DFT results

Calculations on trimethylgallium adsorbed on a full inhibitor layer of (dimethylamino)trimethylsilane (bound by SiMe3(NMe2) + H* → SiC3H9* + C2H7N; 2.5 per nm²) on amorphous HfO2 with 6.7 OH per 100 Å² of surface (supercell area of 1.19 nm²) with r2SCAN+rVV10 (remark: one patch of a glass that a learned potential made) yield a nearest-neighbour distance from the molecule's Ga to surface O of 2.09 Å, a height of the precursor's Ga relative to the undisturbed layer's topmost non-H atom of -3.3 Å and a net Bader charge on the adsorbed molecule of -0.06 e. With transition-state theory on optB88-vdW//r2SCAN+rVV10, we obtain for the reaction Mo(CO)6 → Mo(CO)5* + CO* at a full inhibitor layer of butanal (bound by butanal → C4H7O* + ½ H2; 5.6 per nm²) on TiN (100), bare (lateral cell area 1.78 nm², under 10 Pa of gas) (remark: not checked against measurements; from a constrained structure, not a true saddle; with estimated vibrations) a common logarithm of the forward reaction rate coefficient (per second, from the adsorbed state) at 250 °C of -8.9. Calculations on the reaction O-H* + Hf(NMe2)4 → O-Hf(NMe2)3* + HNMe2 (Hf(NMe2)4 = tetrakis(dimethylamido)hafnium) at a full inhibitor layer of (dimethylamino)dimethyl(octyl)silane (bound by SiMe2(nOct)(NMe2) + H* → SiC10H23* + C2H7N; 2.8 per nm²) on amorphous SiO2 with 4.1 OH per 100 Å² of surface (supercell area of 1.45 nm²) with optB88-vdW//r2SCAN+rVV10 (remark: not checked against measurements; a higher saddle may lie on the way; an unconfirmed saddle; one patch of a glass that a learned potential made; the slab has a lower form) yield a saddle-point energy relative to the isolated reactants of 1.44 eV and a surface reaction barrier starting from the adsorbed state of 2.76 eV. With r2SCAN+rVV10, we obtain for tris(tert-butoxy)(hydroxy)silane adsorbed on clean (111) facet of Cu (supercell area of 1.48 nm²) a nearest-neighbour distance from the molecule's O to surface Cu of 2.11 Å and a net Bader charge on the adsorbed molecule of -0.05 e. Calculations on tris(cyclopentadienyl)lanthanum adsorbed on a full inhibitor layer of (dimethylamino)trimethylsilane (bound by SiMe3(NMe2) → SiC5H14N* + ½ H2; 2.0 per nm²), less one molecule per cell, on clean (110) facet of W (supercell area of 1.48 nm²) with optB88-vdW//r2SCAN+rVV10 (remark: not checked against measurements) yield an adsorption energy for molecular (undissociated) adsorption, negative if favorable of -2.23 eV. With rev-vdW-DF2//r2SCAN+rVV10, we obtain for the reaction Ru(tmm)(CO)3 → Ru(tmm)(CO)2* + CO* (Ru(tmm)(CO)3 = tricarbonyl(trimethylenemethane)ruthenium) at a full inhibitor layer of (tert-butyl)(dimethylamino)dimethylsilane (bound by SiMe2(tBu)(NMe2) → SiC8H20N* + ½ H2; 1.9 per nm²) on clean (0001) facet of Ru (supercell area of 1.57 nm²) (remark: not checked against measurements; the inhibitors move aside, over an unknown barrier) an energy of the adsorbed products relative to the separated reactants of -1.56 eV.